DFT results

We ran HSE06 on a tantalum substitutional on niobium in K2NbSnO6 (Fm-3m, no. 225) (1-in-4 replacement) and found that its density of electronic states g(E) within roughly 0.4 eV on either side of the Fermi level is 0.406 states/eV per atom.
We ran PBEsol on Sr substituting for Ba in Ba4Ca5 (I4/mmm) (1 in 12) and found that its density of electronic states g(E) within roughly 0.4 eV on either side of the Fermi level is 1.517 states/eV per atom.
We ran r2SCAN on a nitrogen substitutional on oxygen in CaRh3O4 (Pm-3n, no. 223) (1-in-16 replacement) and found that its density of electronic states g(E) within roughly 0.4 eV on either side of the Fermi level is 0.734 states/eV per atom.
We ran PBEsol on CrCo2GaC (P4/mmm) and found that its density of electronic states g(E) within roughly 0.4 eV on either side of the Fermi level is 0.781 states/eV per atom, its spin polarization ratio near the Fermi energy is -25.43 % and its max. atomic spin moment ms is 1.082 μB.
We ran HSE06 on Ti2MnIr2NiAl2 (P-4m2, no. 115) and found that its density of electronic states g(E) within roughly 0.4 eV on either side of the Fermi level is 0.240 states/eV per atom.
When a neutral vacancy on the nickel sublattice in SrMg11Ni (C2/m, no. 12) (52-atom supercell) is calculated with HSE06, the density of electronic states g(E) within roughly 0.4 eV on either side of the Fermi level is 0.452 states/eV per atom.
We ran optB86b-vdW on CaMg4Rh (Pmma) and found that its density of electronic states g(E) within roughly 0.4 eV on either side of the Fermi level is 0.542 states/eV per atom.
When Sr2Au (Pnnm, no. 58) is calculated with SOGGA, the density of electronic states g(E) within roughly 0.4 eV on either side of the Fermi level is 0.646 states/eV per atom.
We ran MS-PBEl on a neutral vacancy on the tin sublattice in Hf5AlSn2 (C2/c, no. 15) (32-atom supercell) and found that its density of electronic states g(E) within roughly 0.4 eV on either side of the Fermi level is 0.877 states/eV per atom.
We ran HSE06 on a zirconium substitutional on tantalum in TaFe4Zn (F-43m, no. 216) (1-in-4 replacement) and found that its density of electronic states g(E) within roughly 0.4 eV on either side of the Fermi level is 0.511 states/eV per atom, its spin polarization ratio near the Fermi energy is -27.32 %, its net spin magnetic moment per cell is 39.28 μB and its max. atomic spin moment ms is 3.033 μB.
When a tellurium substitutional on selenium (site 1 of 3) in La8As3Se5 (R-3m, no. 166) (1-in-10 replacement) is calculated with PBEsol, the density of electronic states g(E) within roughly 0.4 eV on either side of the Fermi level is 0.480 states/eV per atom.
We ran vdW-DF2 on a neutral Sr vacancy in SrPdZnGa (R3m) (32-atom cell) and found that its density of electronic states g(E) within roughly 0.4 eV on either side of the Fermi level is 0.489 states/eV per atom.